Relaxed structures from a DFT study of a Si dangling bond (backed by two O and one Si) near the interface of SiO2 on Si(111)

They can include metastable forms and reference structures, such as a clean host or a free molecule. Learned potentials proposed many of the starting structures, and made any amorphous part.

A reaction's end (H8O86Si182), relaxed in HSE06:
276
Lattice="11.5491 0 0 0 13.3358 0 -0.2515 0.7446 30.4363" pbc="T T T"
Si 9.551 3.622 0.555
Si 7.618 0.21 0.66
Si 11.449 0.284 0.706
Si 1.963 3.455 0.746
Si 0.032 6.906 0.739
Si 3.76 6.936 0.744
Si 1.853 10.281 0.736
Si 5.604 10.337 0.694
Si 9.588 10.261 0.681
Si 3.784 0.394 0.792
Si 5.681 3.602 0.833
Si 7.621 6.86 0.86
Si 7.655 2.469 1.403
Si 11.464 2.51 1.445
Si 7.589 9.174 1.359
Si 1.899 5.721 1.485
Si 9.614 5.805 1.485
Si 11.493 9.14 1.499
Si 3.753 9.156 1.528
Si 1.855 12.523 1.451
Si 5.678 12.526 1.508
Si 9.547 12.474 1.481
Si 5.664 5.82 1.588
Si 3.825 2.504 1.761
Si 7.65 2.473 3.79
Si 11.473 2.494 3.821
Si 1.874 5.774 3.849
Si 9.588 5.801 3.84
Si 11.478 9.141 3.846
Si 7.617 9.16 3.758
Si 1.85 12.498 3.821
Si 9.55 12.479 3.835
Si 5.686 5.821 3.917
Si 3.776 9.151 3.871
Si 5.693 12.498 3.861
Si 3.793 2.487 4.048
Si 9.557 1.368 4.613
Si 7.642 4.697 4.601
Si 11.491 4.694 4.649
Si 1.85 8.013 4.614
Si 9.534 8.039 4.595
Si 5.713 8.058 4.636
Si 3.763 11.382 4.637
Si 7.621 11.364 4.607
Si 11.478 11.372 4.614
Si 1.825 1.363 4.663
Si 5.745 1.366 4.674
Si 3.778 4.72 4.729
Si 1.833 1.357 7.018
Si 5.729 1.359 7.016
Si 9.553 1.366 6.973
Si 7.64 4.703 6.96
Si 11.486 4.698 6.996
Si 1.854 8.021 6.966
Si 5.713 8.05 6.99
Si 9.544 8.036 6.966
Si 3.771 11.373 6.995
Si 7.63 11.359 6.968
Si 11.473 11.368 6.97
Si 3.78 4.71 7.054
Si 1.839 10.243 7.75
Si 7.642 0.237 7.772
Si 11.455 0.242 7.788
Si 3.779 0.259 7.784
Si 1.847 3.584 7.792
Si 5.725 3.591 7.765
Si 9.551 3.589 7.753
Si 3.782 6.939 7.778
Si 7.626 6.923 7.77
Si 11.475 6.927 7.758
Si 5.702 10.268 7.775
Si 9.553 10.255 7.766
Si 3.777 0.257 10.147
Si 1.851 3.586 10.136
Si 5.731 3.589 10.107
Si 9.551 3.593 10.1
Si -0.061 6.924 10.116
Si 3.782 6.925 10.122
Si 7.625 6.925 10.134
Si 1.832 10.231 10.102
Si 5.705 10.262 10.131
Si 9.556 10.257 10.132
Si 7.631 13.571 10.12
Si 11.45 13.575 10.143
Si 3.799 2.504 10.886
Si 7.645 2.457 10.886
Si 11.457 2.475 10.887
Si 1.862 5.809 10.914
Si 5.694 5.8 10.91
Si 9.562 5.818 10.885
Si -0.087 9.129 10.941
Si 3.767 9.146 10.882
Si 7.633 9.154 10.916
Si 1.837 12.448 10.875
Si 5.706 12.478 10.932
Si 9.525 12.469 10.958
Si -0.087 2.477 13.228
Si 3.813 2.535 13.229
Si 7.659 2.452 13.233
Si 9.58 5.819 13.231
Si 3.763 9.139 13.221
Si 1.826 12.429 13.216
Si 1.886 5.801 13.274
Si 5.683 5.785 13.267
Si -0.098 9.114 13.315
Si 7.638 9.155 13.276
Si 5.703 12.48 13.296
Si 9.499 12.477 13.329
Si 1.881 1.355 13.822
Si 7.657 4.685 13.933
Si 5.709 1.396 14.019
Si -0.054 4.696 14.02
Si 5.697 8.031 13.954
Si 3.763 11.347 14.013
Si 11.423 11.354 14.049
Si 9.567 1.377 14.115
Si 1.866 8.019 14.056
Si 9.51 8 14.126
Si 3.774 4.712 14.193
Si 7.584 11.344 14.178
Si 1.906 1.315 16.101
Si 7.668 4.648 16.247
Si 5.685 8.032 16.273
Si 5.701 1.413 16.362
Si -0.035 4.707 16.367
Si 1.875 8.028 16.412
Si 3.727 11.336 16.354
Si 11.353 11.337 16.4
Si 9.593 1.403 16.508
Si 9.475 7.929 16.52
Si 3.736 4.724 16.646
Si 7.535 11.326 16.594
Si 0.046 13.587 17.042
Si 3.784 13.575 17.01
Si 1.788 3.418 17.115
Si 1.752 10.271 17.077
Si 5.769 3.645 17.165
Si 9.599 3.682 17.229
Si 7.449 6.78 17.158
Si -0.041 6.918 17.186
Si 7.593 13.637 17.16
Si 3.844 7.04 17.311
Si 9.469 10.147 17.296
Si 5.544 10.156 17.267
H 3.729 13.606 18.489
O 0.522 13.71 18.63
O 1.476 2.909 18.687
O 6.959 6.448 18.727
O 1.634 10.326 18.708
O 7.405 0.512 18.786
O 6.115 3.885 18.776
O 9.722 3.945 18.864
O 4.181 7.468 18.899
O 5.232 9.886 18.887
O 9.525 9.942 18.945
O 3.078 4.943 19.333
Si 1.168 1.555 19.522
Si 0.083 6.869 19.532
H 2.639 4.174 19.701
Si 6.588 5.161 19.658
Si 4.53 8.759 19.846
H 3.829 5.145 19.904
H 1.042 5.879 20.028
O 10.133 6.35 20.012
O 0.544 8.341 20.106
Si 1.59 9.591 20.133
O 7.964 11.663 20.086
Si 8.006 13.268 20.148
Si 9.513 4.852 20.199
O 2.524 1.059 20.25
O 9.516 13.782 20.338
Si 8.893 10.374 20.366
O 7.924 4.851 20.499
O 3.114 9.196 20.496
O 0.115 1.865 20.698
O 5.349 5.394 20.71
O 5.513 8.533 21.141
O 7.979 9.242 21.058
O 1.111 10.697 21.201
Si 10.602 0.895 21.432
O 10.049 10.715 21.418
O 7.177 13.787 21.396
O 4.751 1.38 21.538
O 10.208 4.214 21.492
Si 3.154 1.441 21.678
Si -0.133 11.297 22.016
O 11.34 12.909 21.983
O 2.709 2.954 22.083
Si 6.704 9.181 22.052
Si 5.225 5.536 22.329
Si 6.022 0.883 22.389
O 9.968 1.825 22.604
O 1.432 6.936 22.603
O 6.316 10.65 22.61
O 6.675 6.108 22.701
Si 10.435 3.372 22.837
O 3.971 6.466 22.781
O 2.631 13.771 22.838
H 0.68 7.388 22.987
O 5.128 4.128 23.107
O 0.424 3.371 23.237
O 5.58 13 23.319
O 6.603 2.027 23.351
Si 1.991 3.386 23.48
O 7.096 8.427 23.455
O 0.017 10.815 23.537
Si 2.565 6.375 23.611
Si 6.046 11.583 23.895
O 2.417 4.826 23.993
Si 7.044 6.921 24.032
O 9.708 4.071 24.083
Si 6.016 3.278 24.155
Si 2.282 0.719 24.404
O 2.393 2.312 24.619
O 8.436 6.354 24.657
O 0.765 13.631 24.696
O 7.251 4.064 24.801
O 4.826 11.057 24.804
O 2.305 10.892 24.943
O 7.337 11.764 24.867
H 9.873 13.115 24.881
O 2.387 7.123 25.044
Si 0.728 10.578 24.953
Si 8.666 4.781 25.059
O 5.813 6.64 25.067
O 0.607 9.016 25.291
O 3.319 13.256 25.347
O 5.062 2.837 25.377
Si 3.551 11.672 25.582
Si 11.122 13.07 25.637
O 0.014 11.549 26.026
Si 1.48 7.932 26.107
Si 7.54 11.989 26.46
O 9.127 4.649 26.602
Si 5.74 6.276 26.649
O 7.518 13.554 26.848
Si 5.1 3.252 26.939
O 8.94 11.312 26.911
O 5.796 4.712 27.028
O 0.345 7.139 26.97
O 10.97 13.953 26.968
O 7.049 7.022 27.179
O 2.475 8.59 27.201
O 3.763 11.456 27.174
O 4.373 6.808 27.286
O 6.363 11.27 27.268
O 3.641 3.314 27.598
O 5.927 2.139 27.75
O 8.49 2.424 27.795
O 10.945 3.143 27.804
O 10.631 9.38 27.792
O 1.577 1.773 27.929
Si 9.437 3.711 27.888
Si 7.314 1.361 27.969
Si 3.768 8.091 28.033
O 4.892 9.239 28.023
Si 5.016 10.844 28.004
Si -0.019 1.654 28.054
O 9.476 7.059 28.104
Si 10.911 7.798 28.083
Si 9.312 10.278 28.094
O 8.073 9.242 28.246
Si 7.98 7.634 28.307
Si 2.697 2.634 28.706
O 9.238 4.428 29.33
O 7.339 0.748 29.458
O 11.105 1.083 29.5
O 0.013 7.632 29.543
O 3.394 7.697 29.539
O 9.474 11.096 29.472
O 5.068 11.353 29.525
O 3.516 1.577 29.63
O 1.996 3.813 29.589
O 7.291 7.237 29.693
H 1.616 10.986 29.681
H 5.27 4.365 29.79

A reaction's end (H8O86Si182), relaxed in HSE06:
276
Lattice="11.5491 0 0 0 13.3358 0 -0.2515 0.7446 30.4363" pbc="T T T"
Si 9.55 3.616 0.559
Si 7.609 0.204 0.658
Si 11.445 0.283 0.705
Si 1.96 3.453 0.747
Si 0.031 6.901 0.739
Si 3.755 6.93 0.742
Si 1.852 10.279 0.734
Si 5.604 10.332 0.696
Si 9.589 10.256 0.68
Si 3.78 0.393 0.792
Si 5.678 3.6 0.831
Si 7.621 6.854 0.855
Si 7.65 2.465 1.401
Si 11.463 2.507 1.448
Si 7.59 9.169 1.357
Si 1.852 12.522 1.448
Si 1.897 5.718 1.489
Si 9.613 5.801 1.485
Si 11.493 9.137 1.499
Si 3.751 9.152 1.525
Si 5.672 12.523 1.509
Si 9.542 12.472 1.475
Si 5.662 5.819 1.584
Si 3.822 2.503 1.76
Si 7.647 2.477 3.788
Si 11.472 2.499 3.822
Si 9.586 5.805 3.839
Si 11.476 9.146 3.846
Si 7.616 9.163 3.756
Si 1.847 12.504 3.817
Si 9.546 12.485 3.829
Si 1.872 5.779 3.851
Si 5.684 5.827 3.914
Si 3.773 9.156 3.868
Si 5.689 12.503 3.86
Si 3.791 2.493 4.047
Si 9.554 1.373 4.61
Si 7.64 4.702 4.598
Si 11.489 4.7 4.65
Si 1.849 8.02 4.614
Si 9.533 8.044 4.594
Si 5.71 8.063 4.633
Si 3.759 11.388 4.632
Si 7.619 11.37 4.601
Si 11.474 11.379 4.608
Si 1.823 1.369 4.662
Si 5.742 1.372 4.673
Si 3.777 4.726 4.728
Si 1.831 1.369 7.016
Si 5.726 1.371 7.014
Si 9.552 1.377 6.97
Si 7.638 4.714 6.957
Si 11.484 4.71 6.996
Si 1.853 8.035 6.966
Si 9.542 8.047 6.965
Si 5.711 8.061 6.987
Si 3.766 11.388 6.989
Si 7.628 11.372 6.961
Si 11.47 11.381 6.963
Si 3.779 4.722 7.052
Si 9.55 3.601 7.75
Si 1.835 10.259 7.744
Si 7.641 0.25 7.768
Si 3.776 0.274 7.783
Si 11.453 0.254 7.785
Si 1.846 3.597 7.79
Si 5.723 3.604 7.764
Si 7.623 6.934 7.768
Si 11.474 6.94 7.756
Si 3.78 6.951 7.777
Si 5.698 10.284 7.763
Si 9.55 10.269 7.759
Si 3.775 0.279 10.148
Si 7.631 0.255 10.116
Si 11.449 0.257 10.14
Si 1.85 3.604 10.135
Si 5.73 3.607 10.106
Si 9.55 3.611 10.096
Si -0.061 6.944 10.114
Si 3.781 6.943 10.121
Si 7.622 6.941 10.133
Si 1.828 10.257 10.096
Si 5.699 10.287 10.115
Si 9.552 10.277 10.122
Si 3.798 2.526 10.89
Si 7.645 2.476 10.884
Si 11.456 2.493 10.884
Si 1.862 5.827 10.914
Si 5.69 5.817 10.912
Si 9.563 5.836 10.879
Si -0.091 9.153 10.931
Si 3.763 9.171 10.865
Si 7.623 9.177 10.896
Si 1.835 12.473 10.879
Si 5.705 12.499 10.927
Si 9.524 12.488 10.954
Si -0.087 2.499 13.224
Si 7.66 2.476 13.23
Si 3.814 2.558 13.236
Si 9.583 5.842 13.223
Si 3.758 9.173 13.2
Si 1.827 12.461 13.223
Si 1.878 5.828 13.275
Si 5.684 5.808 13.271
Si -0.103 9.147 13.303
Si 7.621 9.187 13.25
Si 5.703 12.508 13.29
Si 9.499 12.501 13.325
Si 1.88 1.387 13.838
Si 7.664 4.71 13.928
Si 5.684 8.06 13.935
Si 5.714 1.422 14.022
Si -0.055 4.713 14.025
Si 1.865 8.055 14.033
Si 3.765 11.377 14.01
Si 9.567 1.399 14.112
Si 9.492 8.036 14.084
Si 11.424 11.384 14.053
Si 3.768 4.739 14.194
Si 7.583 11.369 14.169
Si 1.914 1.379 16.121
Si 7.698 4.68 16.241
Si 5.651 8.059 16.25
Si 5.709 1.441 16.367
Si -0.02 4.738 16.374
Si 1.865 8.066 16.381
Si 3.733 11.374 16.353
Si 11.361 11.378 16.407
Si 9.596 1.424 16.504
Si 9.421 7.989 16.46
Si 3.769 4.749 16.645
Si 7.531 11.353 16.585
Si 0.059 13.633 17.049
Si 3.786 13.614 17.016
Si 7.419 6.817 17.124
Si -0.104 6.99 17.07
Si 1.762 10.305 17.069
Si 1.811 3.473 17.183
Si 5.813 3.671 17.165
Si 9.621 3.696 17.235
Si 7.596 13.657 17.162
Si 3.818 7.063 17.314
Si 5.543 10.176 17.259
Si 9.468 10.186 17.283
H 3.735 13.641 18.496
O 0.533 13.768 18.632
O 1.543 2.951 18.744
O 6.915 6.511 18.687
O 1.672 10.353 18.702
O 7.411 0.506 18.791
O 6.203 3.907 18.763
O 9.757 3.907 18.876
O 4.169 7.469 18.899
O 5.245 9.884 18.877
O 9.523 9.942 18.926
O 1.579 6.048 19.345
Si 0.208 6.938 19.354
Si 1.19 1.591 19.55
Si 6.617 5.215 19.639
Si 4.548 8.757 19.84
H 2.107 6.015 20.144
O 10.457 6.218 20.057
O 0.569 8.363 20.082
Si 1.621 9.61 20.123
O 7.964 11.649 20.091
Si 8.018 13.255 20.148
Si 9.604 4.832 20.207
O 2.515 1.03 20.286
O 9.537 13.75 20.32
O 8.011 5.015 20.429
Si 8.904 10.365 20.357
O 3.139 9.204 20.498
O 0.111 1.874 20.715
O 5.363 5.378 20.671
H 1.342 4.371 21.08
O 5.534 8.514 21.125
O 8.002 9.223 21.051
O 1.138 10.697 21.203
Si 10.61 0.871 21.426
O 10.071 10.705 21.399
O 7.204 13.782 21.403
O 4.761 1.332 21.538
O 10.134 4.14 21.549
H 1.009 4.903 21.471
Si 3.166 1.393 21.71
Si 6.726 9.151 22.044
Si -0.116 11.284 22.012
O 11.366 12.894 21.972
O 2.723 2.886 22.154
Si 5.217 5.486 22.28
Si 6.033 0.849 22.393
O 9.943 1.752 22.616
O 1.453 6.934 22.588
O 6.335 10.612 22.615
O 6.656 6.065 22.694
O 3.952 6.399 22.757
Si 10.408 3.292 22.881
O 2.661 13.717 22.874
H 0.699 7.398 22.952
O 5.125 4.079 23.066
O 0.393 3.254 23.302
O 5.594 12.957 23.311
O 6.595 1.987 23.374
O 7.114 8.382 23.437
Si 1.967 3.327 23.523
O 0.022 10.793 23.531
Si 2.562 6.333 23.61
Si 6.056 11.545 23.897
O 2.358 4.792 23.999
Si 7.038 6.878 24.018
Si 5.996 3.254 24.144
O 9.694 3.991 24.133
Si 2.296 0.677 24.433
O 8.432 6.311 24.64
O 2.387 2.269 24.671
O 0.778 13.578 24.707
O 7.226 4.044 24.796
O 4.834 11.021 24.806
Si 0.733 10.551 24.948
O 2.31 10.866 24.941
O 7.345 11.733 24.872
H 9.88 13.088 24.889
O 2.394 7.09 25.038
Si 8.645 4.744 25.069
O 5.811 6.62 25.064
O 0.617 8.985 25.276
O 5.032 2.841 25.369
O 3.335 13.221 25.378
Si 3.56 11.633 25.588
Si 11.128 13.034 25.646
O 0.011 11.508 26.029
Si 1.49 7.907 26.101
Si 7.543 11.966 26.464
O 9.091 4.633 26.618
Si 5.746 6.259 26.647
O 7.514 13.531 26.85
Si 5.093 3.244 26.932
O 8.946 11.297 26.915
O 5.804 4.696 27.031
O 0.356 7.122 26.972
O 10.982 13.921 26.975
O 7.055 7.009 27.174
O 2.49 8.571 27.188
O 3.767 11.408 27.179
O 4.38 6.786 27.29
O 6.369 11.243 27.271
O 3.639 3.316 27.603
O 5.917 2.118 27.728
O 8.482 2.401 27.813
O 10.933 3.125 27.785
O 10.639 9.364 27.791
O 1.575 1.771 27.931
Si 9.425 3.691 27.892
Si 7.301 1.341 27.967
Si -0.021 1.641 28.049
Si 3.773 8.069 28.034
O 4.905 9.21 28.045
Si 5.025 10.816 28.012
O 9.483 7.043 28.1
Si 10.918 7.781 28.082
Si 9.321 10.262 28.095
O 8.083 9.226 28.247
Si 7.987 7.618 28.303
Si 2.693 2.634 28.707
O 9.242 4.412 29.335
O 7.313 0.732 29.458
O 11.101 1.084 29.5
O 0.015 7.62 29.544
O 3.381 7.679 29.537
O 9.483 11.082 29.472
O 5.075 11.342 29.526
O 3.513 1.578 29.631
O 1.989 3.812 29.59
O 7.297 7.223 29.69
H 1.613 10.986 29.679
H 5.265 4.363 29.787
